Simulation summary

crystal & symmetry & method & remark & formation energy per atom [eV atom⁻¹] & measured \\
\hline
MoAlSi & Fdd2 & PBEsol & - & -0.44 & - \\
trigonal ScInAlN3 & P3m1 & OFR2 & - & -1.08 & - \\
K2ScSbS4 & P2/m & SevenNet-0+D3(BJ) (machine-learned potential) & - & -1.36 & - \\
orthorhombic Sc3ZrTi2Co6 & Cmmm & optB88-vdW & doubtful: it includes the strain energy of another functional's geometry & -0.44 & - \\
Ru3NiSi2 & P-4m2 & r2SCAN & - & -0.22 & - \\
hexagonal Hf2TiN & P6_3/mmc & r²SCAN+rVV10 & - & -0.98 & - \\
orthorhombic CdHg2STe2 & C222 & PBEsol & - & -0.15 & - \\
orthorhombic InTiZnGa & Pmmm & vdW-DF-cx & - & -0.27 & - \\
rock-salt BaSe & Fm-3m & PET-MAD-S 1.6+D3(BJ) (machine-learned potential) & - & -2.44 & formation enthalpy = -89 kcal/mol (298.15 K) \\
trigonal SnGe4Si & P3m1 & optB88-vdW & doubtful: it includes the strain energy of another functional's geometry & 0.08 & - \\
monoclinic AlGe3C3N & Pm & LDA & - & -0.02 & - \\
monoclinic TaNb2Se6H3 & Cm & LDA & doubtful: it includes the strain energy of another functional's geometry & -0.87 & - \\